DFT results

Task: estimate the r²SCAN+rVV10 on rescaled PBEsol geometries result for the step along [011] on the (100) surface of cubic Pt (Fm-3m) (obtained from the unreconstructed stepped (3 -1 1) surface with single-layer steps and 4.2 Å terraces) (remark: rough, as it depends on the slab's thickness; such dipoles came out smaller than the few measured ones).
Answer: electric dipole moment of one repeat length of step (positive for work function change ΔΦ < 0) 0.051 D